Calculated properties

We ran r2SCAN on HSE06 geometries on Tc on Zr's site in monoclinic ZrO2 (space group P21/c) (charge -1, spin 1, about C1 symmetry, nucleus: O with 2 Zr at 2.00 to 2.13 Å and 1 Tc at 2.02 Å, 2.02 Å from the atom with the most spin) (remark: in a test radical the isotropic part was over 25% off the all-electron value) and found that its ¹⁷O hyperfine coupling (A_xx + A_yy + A_zz)/3 is -2.60 MHz and its A_dip(¹⁷O) (A∥ = A_iso + 2A_dip) is -2.83 MHz.

We ran r2SCAN meta-GGA on a Zn atom (with a share of the trapped electrons; neighbours O at 1.94, 1.95 and 2.03 Å; nearest metal In at 2.50 Å; 3.86 Å from the defect) at an O vacancy holding one H (charge -1; as H on metal; the missing O was bonded to 3 In and 1 Zn; nearest metals Zn at 1.7 Å, In at 1.9 Å, In at 2.7 Å, Zn at 3.1 Å and In at 3.2 Å) in amorphous 5:1:6 indium-gallium-zinc oxide (remark: such values missed their lab check; a learned potential made the glass; metals trap two of the electrons, and in HSE06 such forms are almost never as stable as charge +1) and found that its nuclear quadrupole coupling constant C_Q of ⁶⁷Zn is 10.0 MHz and its asymmetry parameter of the nuclear quadrupole interaction is 0.89.

When H–O bond scission of OH* to H* + O* over Ir(100) is calculated with optB88-vdW//rev-vdW-DF2 (remark: the same calculation in rev-vdW-DF2 missed its lab check), the E_TS − E_IS, with the adsorbed reactant as initial state is 0.90 eV.

When vanadium diffusion by exchange with a vacancy in WC (space group P-6m2) (on W's site, paired with a vacancy of W) is calculated with optB86b-vdW on r2SCAN geometries (remark: not checked against measurements; activation energies built on it missed their lab check), the migration energy in the (001) plane is 3.70 eV, the E_m (3D), upper bound is 4.13 eV and the energy of the highest solute–vacancy exchange transition state above the lowest-energy solute–vacancy pair is 2.81 eV.

When one impact of a neutral 50 eV Xe atom on clean monoclinic HfO2(-111) surface (incident along the normal, on a line that passes 0.80 Å from O 1.2 Å below the top and 1.59 Å from Hf 1.2 Å below the top, slab at 0 K, depths below the host's highest atom, negative above it) is calculated with r2SCAN molecular dynamics (remark: one trajectory, not a mean), the potential energy change at 536.6 fs is 15.15 eV.

When titanium incorporated on the silicon sublattice adjacent to fluorine incorporated on the carbon sublattice (TiSi–FC) in 4H-SiC (space group P6_3mc) (4H polytype, charge +1, on the C site with 4 Si at 1.88 to 1.90 Å and the Si site with 4 C at 1.88 to 1.89 Å, atom: C with 3 Si at 1.86 to 1.88 Å and 1 Ti at 1.98 Å, 2.0 Å from the defect) is calculated with r2SCAN meta-GGA, the ground-state partial charge on carbon from Bader analysis is -2.47 e and the defect-induced change in the Bader charge on carbon is 0.26 e.

When CdTe (space group F-43m) doped with 9.0×10²⁰ cm⁻³ N occupying 6.25% of the Te sublattice (periodic array of neutral dopants, at the undoped r2SCAN+rVV10 lattice, no spin-orbit coupling) is calculated with LAK on r2SCAN geometries (remark: the same calculation in HSE06 missed its lab check), the calculated bandgap shift of the undoped host with the same number of holes and a uniform compensating background is 0.014 eV, the absorption-edge upshift ΔE (undoped host + jellium, same hole concentration p) is 0.385 eV, the optical effective mass m*_opt of the dopant-free host with as many holes and a uniform neutralizing background is 0.649 m_e and the unscreened intraband plasma energy ħω_p of the undoped host cell charged with an equal number of holes in jellium is 1.39 eV.

When an O atom (bonded to 1 Hf at 1.97 Å and 2 Mo at 1.98 to 2.08 Å; 3.0 Å from the defect's centre; 1.3 Å outside the electrode's outer plane) at interstitial O (3.8 Å into the monoclinic HfO2(010) from the electrode's outer plane) in a stack of monoclinic HfO2(010) sandwiched between Mo(110) electrodes with 5.6 additional O atoms/nm² is calculated with r2SCAN ΔSCF (remark: atoms' shifts narrowly missed their lab check; one small model of the interface; includes a wider rearrangement of the stack; atoms move off their sites; the oxide's binding energies are probably too high), the O 1s CEBE (zero at E_F, scale calibrated to one measured line) is 530.43 eV.

We ran HSE06 ΔSCF on r2SCAN+rVV10 geometries on a surface O atom (bonded to 3 La, and to Al of the adsorbate; 0.8 Å below the adsorbate-free surface's top heavy atom) beside the adsorbed product of the step O-AlMe2* + H2O → O-AlMe(OH)* + CH4 (earlier: AlMe3 monomer binds at O-H and loses Me as CH4) on hydroxylated hexagonal La2O3(0001) with a surface OH concentration of 10.0 × 10¹⁴ cm⁻² (coverage 0.83 per nm²) (remark: its lab check passed, but had no case like this; one of several forms of this termination; the surface is metastable, as it has a lower form; the product may have lower forms; a little less sure, as it converged slowly) and found that its E_B(O 1s) (adsorbate-free surface E_vac = 0, calibrated to one experimental line) is 532.83 eV.

When SiH2CH3(ads) on Si-terminated t-WSi2(112) (Cl precoverage = 8.0 nm⁻²) (1.24 nm² cell) is calculated with rev-vdW-DF2 (remark: the surface itself rearranges; the layer rearranges into a higher form than its reference, and a lower one may exist; the layer has a lower arrangement that the search missed; may include a further rebuilding of the surface), the q_Bader(ads) is 0.39 e, the change in surface work function after adsorption is -0.43 eV and the highest harmonic wavenumber of the adsorbate is 3047 cm⁻¹.

When a missing oxygen atom adjacent to titanium incorporated on the magnesium sublattice (VO–TiMg) in MgO (charge 0, spin 1, about C4v symmetry, nucleus: Ti with 5 O at 2.14 to 2.27 Å, part of the defect and with the most spin) is calculated with PBEsol on HSE06 geometries (remark: transition-metal guests' couplings missed their lab check; much of the isotropic part may be the PAW potential's error; the orbital term is left out, and may be large), the A_iso(⁴⁷Ti) is 18.5 MHz.

When C2H5-precovered Ru(0001) (5.9 C2H5 per nm²) with adsorbed HCHO (1.02 nm² cell) is calculated with r2SCAN+rVV10//rev-vdW-DF2 (remark: the same calculation in rev-vdW-DF2 missed its lab check on clean surfaces), the adsorption energy E_ads (negative = bound) is -0.93 eV and the change in adsorption energy relative to the clean surface (positive = weaker binding) is 0.68 eV.

When an O atom (neighbours Zn at 1.98 Å (which has 2 O), Zn at 2.04 Å (4 O), Zn at 2.16 Å (4 O), In at 2.22 Å (5 O), Zn at 2.28 Å (4 O); 3.1 Å from the defect) at an O vacancy holding one H (charge 0; as H on metal; the missing O was bonded to 1 In and 3 Zn; nearest metals Zn at 1.7 Å, Zn at 2.0 Å, Zn at 2.2 Å, In at 2.7 Å and Zn at 3.2 Å) in amorphous In-Zn mixed oxide with a molar In-to-Zn ratio of 1:5 is calculated with LAK on r2SCAN geometries (remark: not checked against measurements; a learned potential made the glass), the ¹⁷O Fermi contact term is -53.5 MHz, the smallest-magnitude principal value of the ¹⁷O hyperfine tensor is -43.0 MHz, the principal ¹⁷O hyperfine coupling constant of intermediate magnitude is -43.1 MHz and the largest-magnitude principal value of the ¹⁷O hyperfine tensor is -74.5 MHz.

We ran transition-state theory on r2SCAN+rVV10 on the reaction As-As + HCl → As-Cl + H-As of one molecule with one As-As bond in amorphous As2Se3 (at one 2.55 Å bond picked for a low transition state, with the attacked As bonded to 2 Se and 1 As, and the leaving As to 1 Se and 2 As at angles of 85° and 101° to the bond) (remark: not checked against measurements; a learned potential made the glass; the highest of 2 saddles; a higher saddle may lie on the way; no tunnelling or back reaction) and found that its pre-exponential factor including the ZPE term at 900 °C (log10 of the value in s⁻¹) is 12.3.

We ran rev-vdW-DF2 on the reaction dmap* → CH3N(CH2)CH2CH(CH3)O* + H* on Al/Cu-terminated θ-CuAl2(101) (dmap: 1-dimethylamino-2-propoxide) (remark: not checked against measurements; the surface itself rearranges) and found that its surface reaction energy ΔE, each adsorbate in its own cell is 0.52 eV.

We ran HSE06 on r2SCAN+rVV10 geometries on antipolar orthorhombic (Pbca) Hf0.5Zr0.5O2 with uncompensated vacancies on 1.56% of the O sites (clamped to the polar phase's (111) plane at 0% biaxial strain, in its own lowest orientation, one quasi-random Hf16Zr16O63 cell) (remark: not checked against measurements) and found that its relative energy with respect to the ferroelectric Pca2_1 film is -11.8 meV per formula unit.